First-principles data

Crystal & Symmetry & System & Theory & Remark & Highest Γ-point phonon frequency [cm⁻¹] \\
\hline
Si5CGe4 & No. 160 & -3% uniaxial deformation along [0001] & PBEsol & without LO-TO splitting & 757 \\
Ag2GeTe2S & No. 36 & - & PET-OMat-S+D3(BJ) (machine-learned potential) & without LO-TO splitting & 320 \\